| Compound | Space group | Method | Reflectance (450 nm) [%] | Reflectance (550 nm) [%] | Reflectance (633 nm) [%] | Reflectance (650 nm) [%] |
|---|---|---|---|---|---|---|
| tetragonal Pt₃NiY₂Si₄ | P4̄m2 | r2SCAN | 41 | 43 | 49 | 49 |
| orthorhombic Au₁₀SrGe₂ | Fmmm | r2SCAN | 58 | 70 | 72 | 73 |
| U2Co2Al | P4/mbm | r2SCAN | 56 | 61 | 62 | 62 |
| orthorhombic ScSe₅ | Cmcm | r2SCAN+rVV10 | 46 | 50 | 51 | 51 |
| Y4Pt3Au | Pmm2 | r2SCAN | 44 | 41 | 45 | 48 |
| monoclinic ordered Mg₀.₅Zn₁.₅Ag | C2/m | r2SCAN | 76 | 75 | 76 | 76 |
| orthorhombic Au₇Cu₅Ba | Imm2 | r2SCAN | 52 | 60 | 65 | 66 |
| BaAl2 | P6/mmm | r2SCAN | 48 | 37 | 22 | 21 |
| orthorhombic AlPt₃Sr₃ | Cmcm | r2SCAN | 38 | 45 | 50 | 51 |
| cubic Ga₃Ti | Pm3̄m | r2SCAN | 50 | 54 | 48 | 48 |
| Mg2Au4ZnAl | R-3m | r2SCAN | 84 | 82 | 74 | 73 |
| trigonal Zr₂Te₂Se | P3̄m1 | r2SCAN+rVV10 | 41 | 41 | 45 | 44 |
| monoclinic Al₂Au₈Ag₃ | P2/m | r2SCAN | 69 | 78 | 80 | 81 |
| Ru2PtGa4 | I4/mmm | r2SCAN | 46 | 47 | 54 | 56 |
| NiIr3Si2 | P-4m2 | r2SCAN | 49 | 61 | 66 | 67 |
| cubic PtSr₂ | Fm3̄m | r2SCAN | 41 | 71 | 68 | 67 |